Calculated properties

TPSS predicts that orthorhombic Ba2SiS4 (barium orthothiosilicate) in Ama2 has a mean electron mass of 0.94 m_e.

HSE06+D3 predicts that n-decane (C10H22) has a mean electron mass of 2.52 m_e.

MN15-L predicts that tetragonal Be1 Hg1 Se4 Si1 in I-4 has a mean electron mass of 0.21 m_e.

r2SCAN gives tetragonal Cd2 Hg1 Te5 Zn2 in I-4m2 a mean electron mass of 0.08 m_e.

r2SCAN predicts that CuSiSbS in R3m has a mean electron mass of 0.23 m_e.

TASK predicts that Ge6SnSe8 in R-3 has a mean electron mass of 0.85 m_e.

LDA predicts that rhombohedral Al3 Ga1 In1 P5 in R3m (+1.2% isotropic strain within the (0001) plane) has a mean electron mass of 0.14 m_e.

rMS-RPBEl gives Cs2AlInC4O12 in P-1 (on the lattice of Cs2AlGaC4O12) (remark: doubtful) a mean electron mass of 1.22 m_e.

PBEsol predicts that Cs4Ca4AsPSb2 in Aem2 (at 3 GPa) has a mean electron mass of 0.44 m_e.

r2SCAN predicts that NaHSe in P21/m has a mean electron mass of 0.30 m_e.

r2SCAN+D3(BJ) predicts that monoclinic S1 Sb8 Se5 Te6 in Cm (uniaxial strain ε = +3% along [100]) has a mean electron mass of 0.14 m_e.

HSE06+D3(BJ) predicts that InSbS3 in P3m1 (on the lattice of InSbSe3) has a mean electron mass of 0.28 m_e.

PBEsol predicts that rhombohedral Cl6 Cu1 Li1 Pb2 in R3 has a mean electron mass of 1.16 m_e.

GAM gives chalcopyrite-type zinc germanium diphosphide ((110)-plane biaxial strain: -1.5%, cell clamped out of plane) (remark: doubtful) a mean electron mass of 0.43 m_e.

vdW-DF-C09 predicts that monoclinic Ga2 In2 S1 Se3 in Pm (-1.2% isotropic strain within the (001) plane) has a mean electron mass of 0.15 m_e.

r2SCAN gives monoclinic Cs1 H2 O8 P2 Sc1 in P21/c (uniaxial strain ε = +1.5% along [100]) (remark: doubtful) a mean electron mass of 8.19 m_e.

r2SCAN gives monoclinic Br6 I3 K1 Rb2 in C2/m a mean electron mass of 0.90 m_e.

r2SCAN predicts that Sr2CaSe3 in Cmcm (+3.38% shear strain between [001] and [010]) (remark: doubtful) has a mean electron mass of 0.55 m_e.

r2SCAN predicts that Zn4SnTe4Se in Cm has a mean electron mass of 0.72 m_e.

HISS+SOC predicts that trigonal C2 Cs1 Pd1 Rb1 in P3m1 has a mean electron mass of 0.61 m_e.

HSE06 gives tetragonal Br4 Ge1 Li2 in I4/mmm a mean electron mass of 0.20 m_e.

r2SCAN predicts that InAlPAs in P3m1 has a mean electron mass of 0.13 m_e.

r2SCAN gives monoclinic Ga1 In1 S2 Se1 in Cm a mean electron mass of 0.20 m_e.

r2SCAN predicts that Cu2MgCl4 in Aem2 (at 1 GPa) (remark: doubtful: this method may have relaxed the cell to another structure than the given one) has a mean electron mass of 0.38 m_e.

r2SCAN gives trigonal Mg2 S1 Se3 Sn2 in P3m1 (fixed Pb2Mg2SSe3 cell) a mean electron mass of 0.46 m_e.

r2SCAN gives TaNb2VO10 in Cm (at 8 GPa) (remark: doubtful) a mean electron mass of 0.87 m_e.

r2SCAN+D4 gives monoclinic C2H5F6N2As in P21/c a mean electron mass of 1.19 m_e.

HSE06 predicts that monoclinic Nb1 O4 Tl1 in P2/c has a mean electron mass of 0.82 m_e.

LDA predicts that tetragonal Ba1 Pb1 Te2 in P4/mmm has a mean electron mass of 0.14 m_e.

WC predicts that rhombohedral B2 Ba2 Cd1 O6 in R-3m has a mean electron mass of 0.43 m_e.

r2SCAN predicts that monoclinic Ge2 N8 Si3 Sn1 in Cc has a mean electron mass of 0.36 m_e.

HSE06+D3(BJ) predicts that C18H10Cl2O2S2 in P-1 (at 4.5 GPa) (remark: doubtful) has a mean electron mass of 3.85 m_e.